tetragonal MnCo3Pt2Ni2 [P-4m2, tetragonal] (12 GPa) was studied in PBEsol, where its DOS within ~0.2 eV of E_F equals 1.163 states/eV per atom, its spin polarization around the Fermi energy equals -7.60 % and its maximum local spin moment equals 2.962 Bohr magnetons. Within PBEsol, rhombohedral PdAu2AgIn2 [R3m, rhombohedral] is found to have a DOS within ~0.2 eV of E_F of 0.393 states/eV per atom. tetragonal Ru2NiAl3 [P4/mmm, tetragonal] was studied in AM05, where its DOS within ~0.2 eV of E_F equals 0.572 states/eV per atom. Within PBEsol+SOC, tetragonal TiTaCo4Ag2 [P-4m2, tetragonal] is found to have a DOS within ~0.2 eV of E_F of 0.624 states/eV per atom, a maximum local spin moment of 0.326 Bohr magnetons and a maximum absolute site-resolved orbital moment m_orb of 0.024 Bohr magnetons. Within optB88-vdW, tetragonal HgSc2Zr [P4/mmm, tetragonal] is found to have a DOS within ~0.2 eV of E_F of 1.037 states/eV per atom and an average Fermi velocity of 2.511 10⁵ m/s. Within LDA, TiMoS4 [P-6m2] (-1% biaxial strain in the (0001) plane) is found to have a DOS within ~0.2 eV of E_F of 0.252 states/eV per atom. Within TM, orthorhombic Mn5Ga [Cmmm, orthorhombic] is found to have a DOS within ~0.2 eV of E_F of 0.869 states/eV per atom, a spin polarization around the Fermi energy of 42.35 % and a maximum local spin moment of 2.737 Bohr magnetons. Cu2ZnPbS2Se2 [P1] was studied in r2SCAN, where its DOS within ~0.2 eV of E_F equals 0.250 states/eV per atom. Within PBEsol, tetragonal NbGe2 [I4/mmm, tetragonal] (+0.75% equibiaxial strain in (001)) is found to have a DOS within ~0.2 eV of E_F of 0.316 states/eV per atom, an average Fermi velocity of 6.857 10⁵ m/s, an elastic strain energy of 1.780 meV/atom and an average in-plane normal stress (+ tensile, − compressive) of 2.535 GPa. orthorhombic Ta7Nb [Pmmm, orthorhombic] was studied in r2SCAN, where its DOS within ~0.2 eV of E_F equals 1.296 states/eV per atom. monoclinic SrNi2In2 [C2/m, monoclinic] was studied in r2SCAN, where its DOS within ~0.2 eV of E_F equals 0.634 states/eV per atom, its arithmetic mean of the Voigt and Reuss shear moduli equals 27.87 GPa, its E_VRH equals 72.51 GPa, its Poisson's ratio (Hill) equals 0.301, its longitudinal acoustic velocity (polycrystalline average) equals 3.805 km/s and its transverse sound velocity v_t of the polycrystalline aggregate equals 2.031 km/s. orthorhombic La2AuCu [Pmc21, orthorhombic] was studied in PBEsol, where its DOS within ~0.2 eV of E_F equals 0.783 states/eV per atom. Within OFR2, Cu5Sn [C2/m] is found to have a DOS within ~0.2 eV of E_F of 0.270 states/eV per atom. Within PBEsol, monoclinic La3Li2Ga2 [C2/m, monoclinic] is found to have a DOS within ~0.2 eV of E_F of 0.804 states/eV per atom. Within LDA, hexagonal Ni3InSn2 [P6/mmm, hexagonal] is found to have a DOS within ~0.2 eV of E_F of 0.354 states/eV per atom. Within WC, cubic ScAs [Pm-3m, cubic] (at the lattice parameters of ScSb) is found to have a DOS within ~0.2 eV of E_F of 0.895 states/eV per atom. cubic MgLa3O [Pm-3m, cubic] (under uniaxial strain of +2% in the [001] direction) was studied in r2SCAN, where its DOS within ~0.2 eV of E_F equals 0.731 states/eV per atom, its elastic strain energy equals 2.571 meV/atom and its longitudinal stress in uniaxial tension (+) or compression (−) equals 1.573 GPa. Within vdW-DF2, Ru3NiSi4 [R3] is found to have a DOS within ~0.2 eV of E_F of 0.653 states/eV per atom. orthorhombic Pd2B [Pnnm, orthorhombic] was studied in SCAN+rVV10, where its DOS within ~0.2 eV of E_F equals 0.260 states/eV per atom. Within BEEF-vdW, tetragonal Mn3Ga (4 GPa) is found to have a DOS within ~0.2 eV of E_F of 0.801 states/eV per atom, an average Fermi velocity of 2.340 10⁵ m/s, a spin polarization around the Fermi energy of 11.00 % and a maximum local spin moment of 2.295 Bohr magnetons. Experiment gives Mn3Ga (D0_22, I4/mmm) at ambient pressure an ordered moment of 3.29 μB (for Mn, 2b site, total magnitude, tilted 21 deg from c-axis, neutron diffraction). Within vdW-DF-cx, Pb2Sn2MgS5 [R3m] is found to have a DOS within ~0.2 eV of E_F of 0.018 states/eV per atom. Within PBEsol, monoclinic Ni4Co2AuIn3 [Pm, monoclinic] is found to have a DOS within ~0.2 eV of E_F of 1.075 states/eV per atom, a spin polarization around the Fermi energy of -54.28 % and a maximum local spin moment of 1.849 Bohr magnetons. MnNi3S4 [P-43m] was studied in PBEsol+SOC, where its DOS within ~0.2 eV of E_F equals 0.498 states/eV per atom. orthorhombic HfZr2Rh3 [Immm, orthorhombic] (-0.5% equibiaxial strain in (001)) was studied in PBEsol, where its DOS within ~0.2 eV of E_F equals 0.451 states/eV per atom, its elastic strain energy equals 0.861 meV/atom and its average in-plane normal stress (+ tensile, − compressive) equals -1.511 GPa.